Simulation summary

Within r2SCAN meta-GGA, the (110) surface of V2Mo (space group I4/mmm) (8.5 Å film) is found to have a density of states within about 0.2 eV of the Fermi energy of 1.039 states/eV per atom.
Within HSE06 hybrid DFT, the (100) face of Ni3GeSe4 (space group #121) (10.7 Å film) is found to have a density of states within about 0.2 eV of the Fermi energy of 0.422 states/eV per atom.
Within EV93, the (001) face of Y-Pt-Al compound Y2Pt6Al (space group #12) (18.0 Å film) is found to have a density of states within about 0.2 eV of the Fermi energy of 0.451 states/eV per atom.
Within BLYP, a (101) film of Ca3La4 (about 11 Å thick ({771} on the underlying cubic axes), with Li for the outermost Ca) is found to have a density of states within about 0.2 eV of the Fermi energy of 1.391 states/eV per atom.
ruthenium oxide (RuO3) (space group #182) was studied in DFT (PBEsol), where its density of states within about 0.2 eV of the Fermi energy equals 0.399 states/eV per atom.
The (11-20) surface of PdAuCuSn2 (space group P3m1) (8.8 Å film) was studied in N12, where its density of states within about 0.2 eV of the Fermi energy equals 0.385 states/eV per atom.
Within HSE06+D3(BJ), an ultrathin sheet of Zr-Ni-Bi compound ZrNiBi (space group #63) (2 layers) is found to have a density of states within about 0.2 eV of the Fermi energy of 0.430 states/eV per atom.
The (110) face of Ag-Cu-Zn compound AgCu4Zn5 (space group #123) (4.0 Å film) was studied in DFT (PBEsol) (remark: doubtful), where its density of states within about 0.2 eV of the Fermi energy equals 0.337 states/eV per atom.
Within r2SCAN meta-GGA, the (100) surface of Hf6MoAl (space group I4/mmm) (11.3 Å film) is found to have a density of states within about 0.2 eV of the Fermi energy of 0.843 states/eV per atom.
Within r2SCAN meta-GGA, the (100) surface of ScPd4Au (space group Cmmm) (8.0 Å film) is found to have a density of states within about 0.2 eV of the Fermi energy of 0.445 states/eV per atom.
Within DFT (PBEsol), V6Au (space group R-3) is found to have a density of states within about 0.2 eV of the Fermi energy of 0.961 states/eV per atom, an isotropic shear modulus μ (Hill approximation) of 63.52 GPa, a Young's modulus E in the Hill approximation of 172.2 GPa, an elastic stiffness coefficient c11 of 293.6 GPa, an elastic stiffness coefficient c12 of 144.5 GPa and an elastic stiffness coefficient c13 of 156.8 GPa.
Within r²SCAN+SOC, the Au-Cu-Zn compound AuCu2Zn (space group #47) is found to have a density of states within about 0.2 eV of the Fermi energy of 0.266 states/eV per atom and an average band velocity magnitude at E_F of 10.15 10⁵ m/s.
The (10-10) face of Y-Zr-Zn compound Y2ZrZn3 (space group #164) (8.4 Å film) was studied in MGGAC, where its density of states within about 0.2 eV of the Fermi energy equals 0.986 states/eV per atom.
Within BEEF-vdW, the (010) surface of Mg6InBi5 (space group P-1) (19.6 Å film) is found to have a density of states within about 0.2 eV of the Fermi energy of 0.321 states/eV per atom.
A slab model of the (10-10) surface of Y-Pd-Zn-Al compound Y4PdZn2Al (about 7 Å thick ({211} on the underlying cubic axes), with Sn for the outermost Al) was studied in r2SCAN meta-GGA, where its density of states within about 0.2 eV of the Fermi energy equals 0.737 states/eV per atom.
The (100) surface of Cd2SeTe (space group P4/nmm) (6.2 Å film) was studied in r2SCAN meta-GGA (remark: doubtful), where its density of states within about 0.2 eV of the Fermi energy equals 0.293 states/eV per atom.
The (11-20) face of Sr-Ir-Zn-Sn compound SrIrZnSn (space group #160) (8.8 Å film) was studied in r²SCAN+SOC, where its density of states within about 0.2 eV of the Fermi energy equals 0.414 states/eV per atom.
Within DFT-LDA, the (010) face of Ti-Ta-Mo compound TiTa2Mo (space group #71) (9.2 Å film) is found to have a density of states within about 0.2 eV of the Fermi energy of 1.108 states/eV per atom.
A slab model of the (100) surface of Y5P4S (about 9 Å thick ({310} on the underlying cubic axes), with In for the outermost Y) was studied in HSE06 hybrid DFT, where its density of states within about 0.2 eV of the Fermi energy equals 0.197 states/eV per atom.
The (001) face of Hf-Ru-Au compound Hf2RuAu6 (space group #12) (12.4 Å film) was studied in MVS, where its density of states within about 0.2 eV of the Fermi energy equals 0.348 states/eV per atom.
Within DFT (PBEsol), the (101) face of Pt-Au-Sn compound PtAuSn4 (space group #123) (11.4 Å film) (remark: doubtful) is found to have a density of states within about 0.2 eV of the Fermi energy of 0.466 states/eV per atom.
The (100) face of Hf-Ta-Ag compound HfTaAg (space group #129) (13.5 Å film) was studied in HSE06 hybrid DFT, where its density of states within about 0.2 eV of the Fermi energy equals 0.749 states/eV per atom.
The (100) face of Fe-Co-Pd-Ni compound Fe2CoPdNi2 (space group #12) (15.1 Å film) was studied in DFT (PBEsol), where its density of states within about 0.2 eV of the Fermi energy equals 0.989 states/eV per atom, its spin polarization near E_F equals -65.40 % and its largest local magnetic moment (spin contribution) equals 2.977 Bohr magnetons.
Within r2SCAN meta-GGA, Ca2N2I (space group #15) is found to have a density of states within about 0.2 eV of the Fermi energy of 0.408 states/eV per atom.